{"compound": "Ga1 N2 Ti3 (101̄0)", "space_group": "#194", "system": "top layer 0.5 Ga (out of GaTi), then Ti (out of TiN), N (out of TiN), Ga₀.₅Ti (out of GaTi) and TiN", "method": "DFT (r2SCAN)", "scalar surface stress ½ Tr f (positive if tensile) [N/m]": 1.9}
{"compound": "Au1 Cu1 Sn1 (001)", "space_group": "#139", "system": "top layer Sn, then Au", "method": "DFT (r2SCAN)", "scalar surface stress ½ Tr f (positive if tensile) [N/m]": 0.9}
{"compound": "Mo (molybdenum)", "system": "(100) facet, top layer half a layer of Mo, then Mo", "method": "DFT (r2SCAN)", "scalar surface stress ½ Tr f (positive if tensile) [N/m]": 4.4}
{"compound": "Co₂C (dicobalt carbide)", "space_group": "#58", "system": "(101) facet, top layer Co, then C", "method": "DFT (r2SCAN)", "scalar surface stress ½ Tr f (positive if tensile) [N/m]": 1.0}
{"compound": "Cr1 Nb1 Si1 (101̄0)", "space_group": "#189", "system": "top layer Nb, then Si", "method": "DFT (r2SCAN)", "scalar surface stress ½ Tr f (positive if tensile) [N/m]": 2.4}
{"compound": "NaCl-type tin selenide (100)", "system": "top layer SnSe, then SnSe", "method": "r2SCAN+rVV10", "scalar surface stress ½ Tr f (positive if tensile) [N/m]": 0.1}
{"compound": "N1 Ta3 Zn2 (100)", "space_group": "#213", "system": "top layer half a layer of TaN, then Zn", "method": "DFT (r2SCAN)", "scalar surface stress ½ Tr f (positive if tensile) [N/m]": 2.3}
{"compound": "Zr6NiAs2", "space_group": "P-62m", "system": "(10-10) surface, ending in Zr over As", "method": "DFT (r2SCAN)", "scalar surface stress ½ Tr f (positive if tensile) [N/m]": -0.1}
{"compound": "CrP₂ (chromium diphosphide)", "space_group": "#12", "system": "(001) facet, top layer P, then Cr", "method": "DFT (r2SCAN)", "scalar surface stress ½ Tr f (positive if tensile) [N/m]": 2.3}
{"compound": "Pr3 Sb5 Ti1 (101̄1)", "space_group": "#193", "system": "top layer half a layer of TiSb₂, then Pr", "method": "r2SCAN+rVV10", "scalar surface stress ½ Tr f (positive if tensile) [N/m]": 1.7}
{"compound": "LaIrSi-type BaPtAs (100)", "system": "top layer Pt, then Ba", "method": "r2SCAN+rVV10", "scalar surface stress ½ Tr f (positive if tensile) [N/m]": 0.7}
{"compound": "Ag6VF12", "space_group": "R-3", "system": "(10-11) surface, ending in AgF2 over Ag", "method": "DFT (r2SCAN)", "scalar surface stress ½ Tr f (positive if tensile) [N/m]": -0.1}
{"compound": "Cd2ZnSe3", "space_group": "Imm2", "system": "(010) surface, ending in CdSe over ZnSe", "method": "r2SCAN+rVV10", "scalar surface stress ½ Tr f (positive if tensile) [N/m]": 0.2}
{"compound": "ordered SrSe₀.₂₅S₀.₇₅ (101)", "space_group": "#12", "system": "top layer Sr₄SeS₃, then Sr₄SeS₃", "method": "r2SCAN+rVV10", "scalar surface stress ½ Tr f (positive if tensile) [N/m]": 0.9}
{"compound": "Ag3BiTe3", "space_group": "R-3", "system": "(10-10) surface, ending in Ag3BiTe3 over Ag3BiTe3", "method": "r2SCAN+rVV10", "scalar surface stress ½ Tr f (positive if tensile) [N/m]": 0.2}
{"compound": "Fe1 O6 Ru1 Sn1 (110)", "space_group": "#102", "system": "top layer 3 O, then Fe₂Sn₂Ru₂O₆", "method": "DFT (r2SCAN)", "scalar surface stress ½ Tr f (positive if tensile) [N/m]": 2.0}
{"compound": "zircon-type terbium chromate(V)", "system": "(110) facet, top layer 2 O, then TbCr, pattern: 1 of 2 that end so", "method": "DFT (r2SCAN)", "scalar surface stress ½ Tr f (positive if tensile) [N/m]": 1.4}
{"compound": "Ba3 Bi1 O6 Sr1 (011̄2)", "space_group": "#148", "system": "top layer half a layer of Ba₂Sr₂, then O", "method": "DFT (r2SCAN)", "scalar surface stress ½ Tr f (positive if tensile) [N/m]": 1.2}
{"compound": "Ga4 Ni1 Y1 (100)", "space_group": "#63", "system": "top layer Ga4 Ni1 Y1, then Ga4 Ni1 Y1", "method": "DFT (r2SCAN)", "scalar surface stress ½ Tr f (positive if tensile) [N/m]": 2.5}
{"compound": "Mn3Ta2S8", "space_group": "Pbam", "system": "(100) surface, ending in S over Mn, S, S, Ta and S", "method": "DFT (r2SCAN)", "scalar surface stress ½ Tr f (positive if tensile) [N/m]": 0.0}
{"compound": "LiMg2Tl", "space_group": "Fm-3m", "system": "(111) surface, ending in half a plane of Li over Mg", "method": "DFT (r2SCAN)", "scalar surface stress ½ Tr f (positive if tensile) [N/m]": 0.6}
{"compound": "YCuSi", "space_group": "P63/mmc", "system": "(0001) surface, ending in half a plane of Y over CuSi", "method": "DFT (r2SCAN)", "scalar surface stress ½ Tr f (positive if tensile) [N/m]": 0.0}
{"compound": "As₂Se₃ (arsenic triselenide)", "space_group": "#11", "system": "(201) facet, top layer half a layer of As₁₆Se₁₈, then 3 Se", "method": "r2SCAN+rVV10", "scalar surface stress ½ Tr f (positive if tensile) [N/m]": 0.3}
{"compound": "Ni1 Pt4 (101)", "space_group": "#87", "system": "top layer half a layer of Ni, then Pt", "method": "DFT (r2SCAN)", "scalar surface stress ½ Tr f (positive if tensile) [N/m]": 1.5}